Calculated properties

With PBE, we obtain for anhydrous beryllium sulfate (BeSO<sub>4</sub>) (space group No. 82) (at 4 GPa) a frequency of the lowest Γ-point optical mode (negative values denote imaginary frequencies) of 197.4 cm-1 and an ε<sub>∞</sub> (isotropic average) of 2.502.
Calculations on YScAlN<sub>3</sub> (yttrium scandium aluminum nitride) (space group No. 156) with r²SCAN (remark: doubtful: it includes the strain energy of another functional's geometry) yield an E<sub>f</sub> of -1.73 eV/atom.
Calculations on ordered Zr<sub>0.75</sub>Ti<sub>0.25</sub>Si (space group No. 6) (-1% strain applied along the [010] axis) with PBEsol yield a mean atomic volume of 16.6 Å³/atom.
Calculations on ordered MnS<sub>0.5</sub>Se<sub>0.5</sub> (space group No. 21) with PBE yield a largest atomic spin magnetic moment of 4.051 μB.
Calculations on YInN<sub>2</sub> (yttrium indium nitride) (space group No. 123) with r²SCAN (remark: doubtful: it includes the strain energy of another functional's geometry) yield a total-energy difference E − E(ordered P4/nmm) of 42.68 meV atom⁻¹.
Calculations on CdGa<sub>3</sub>O<sub>12</sub>Sc<sub>3</sub>Zn<sub>2</sub> (space group No. 8) (-3% strain along the [010] axis, no transverse cell relaxation) with PBEsol yield a mean nearest-neighbor separation of 1.959 Å, a shortest Zn nearest-neighbour distance of 1.921 Å and a maximum distance from Zn to its first-shell neighbors of 1.958 Å.
Calculations on L10 GaTi (space group No. 123) (-1.2% strain applied along the [001] axis) with PBEsol yield a frequency of the lowest Γ-point optical mode (negative values denote imaginary frequencies) of 204.0 cm-1.
With PBEsol, we obtain for Si2GeSn (space group P3m1) a mean atomic volume of 23.7 Å³/atom.